DFT results

DFT-PBEsol gives chalcopyrite CdGeAs2 (space group I-42d) a volume of 25 Å³ per atom.
PET-MAD-S 1.6 (machine-learned potential) predicts that Fr4ZnAsP (space group #160) has a G_VRH of 3.23 GPa, a Young's modulus (Voigt–Reuss–Hill average) of 9.08 GPa, a frequency of the highest optical mode at Γ in the computed cell of 395.7 cm⁻¹, an excess enthalpy over a mechanical mixture of R-3m Fr4ZnP2 and R-3m Fr4ZnAs2 of 1.204 meV per atom, a Poisson's ratio (Voigt–Reuss–Hill average) of 0.406 and a polycrystalline longitudinal sound velocity of 1.909 km/s.